DFT results

crystal, symmetry, theory, remark, result
F-43m ZnTe(110) on Ia-3d Gd3Ga5O12(110), -, r²SCAN+rVV10 with HSE06 band edges, 4f levels left out, valence band offset of ZnTe with respect to Gd3Ga5O12 2.81 eV; conduction band offset of ZnTe with respect to Gd3Ga5O12 -0.354 eV
MAX-phase V2GaC(0001) on monoclinic As2Te3(100), -, r²SCAN+rVV10 with HSE06 band edges, this method failed a lab check: a barrier's change between two metals on one substrate, n-type Schottky barrier height 0.0359 eV; p-type Schottky barrier height 0.629 eV
V3Ge on Si(110), -, r²SCAN with HSE06 band edges, -, n-type Schottky barrier height 0.324 eV; p-type Schottky barrier height 0.795 eV
Ru(0001) on LiF(110) (rock salt structure), -, r²SCAN+rVV10, -, interface spacing 2.48 Å
film of rhombohedral SrCeN2(10-14) on hexagonal AlN(11-20), -, r²SCAN+rVV10 with HSE06 band edges, -, valence band offset of SrCeN2 with respect to AlN 0.104 eV; conduction band offset of SrCeN2 with respect to AlN -3.57 eV
YCu4Al2, "I4/mmm, #139", r2SCAN, -, modulus of elasticity in shear 59 GPa; tensile modulus 153 GPa
orthorhombic FeAl6(100) on a cubic ScNiBi(110) substrate, -, r²SCAN+rVV10, -, shortest nearest-neighbor distance across the interface 2.41 Å; interfacial dipole energy 0.0709 eV
film of orthorhombic La2TiO5(001) on tetragonal CuGaS2(110), -, r²SCAN+rVV10 with HSE06 band edges, -, valence band offset of La2TiO5 with respect to CuGaS2 -2.49 eV; conduction band offset of La2TiO5 with respect to CuGaS2 0.418 eV